formula  space group  system  method  volume [Å³ per atom]
KLaSn2O6 (potassium lanthanum tin oxide)  P4/mmm  -  DFT (PBEsol)  13
Cu2ClBr  P3m1  -  PET-OMat-S (machine-learned potential)  21
Ba2ZrTiO6 (barium zirconium titanium oxide)  Fm-3m  -2% isotropic strain within the (001) plane  DFT (PBEsol)  13
GeZr2O6  C222  -  MACE-MPA-0+D3(BJ) (machine-learned potential)  23